Computed values

Compound & Space group & System & Functional & Remark & Result \\
\hline
orthorhombic Ni5In3 intermetallic & Cmmm & +1.6% biaxial strain in the (010) plane & HSEsol & doubtful: the k-mesh, or the interpolation on it, may be too coarse & density of states within about 0.2 eV of the Fermi energy 0.395 states/eV per atom \\
α-krypton difluoride & - & at 4 GPa & r²SCAN+D3(BJ) & - & cell volume per atom 15 Å³/atom \\
tetragonal Co4PtPd2Ni3 intermetallic & P4mm & at 5 GPa & HSE06 hybrid DFT & doubtful: the run may have ended in a false, metastable or unconverged electronic or spin state & magnetic moment 1.1 μ_B/atom \\
orthorhombic cesium thallium bromide (Cs2TlBr3) & Immm & - & GGA-PBEsol & - & calculated Eg (direct) 3.634 eV \\